cubic AlAuCuHf (F-43m) by r2SCAN -> first-neighbor distance r(Cu–Al) 2.77 Å, first-neighbor distance r(Hf–Au) 2.77 Å, first-neighbor distance r(Hf–Cu) 2.77 Å